Simulation summary

At the OFR2 level, Ni<sub>2</sub>Pt<sub>2</sub>Al<sub>5</sub>Si<sub>3</sub> in Fmm2 (remark: doubtful: it includes the strain energy of another functional's geometry) shows an energy of mixing from NiPtAl4 and NiPtSi4 in the P4/mmm structure of -85.30 meV/atom.
According to DFT-LDA, Ni<sub>2</sub>Pt<sub>2</sub>Al<sub>3</sub>Si<sub>5</sub> in Fmm2 (remark: doubtful: it includes the strain energy of another functional's geometry) has an energy of mixing from NiPtAl4 and NiPtSi4 in the P4/mmm structure of -102.0 meV/atom.